Simulation summary

Ba,Mo-codoped polar orthorhombic HfO$_2$ (Pca2₁) with 3.12% Ba and 3.12% Mo on the cation sites, zero stress, single Hf$_{30}$BaMoO$_{64}$ SQS, single domain, axis 1 ∥ long axis, axis 3 ∥ P (fluorite reference) by PBEsol (remark: not checked against measurements; uncertain, as one strain is very soft) -> 31 component of the piezoelectric strain tensor d -6.5 pm/V, 32 component of the piezoelectric strain tensor d -1.2 pm/V, 15 component of the piezoelectric strain tensor d -3.5 pm/V, 24 component of the piezoelectric strain tensor d 9.4 pm/V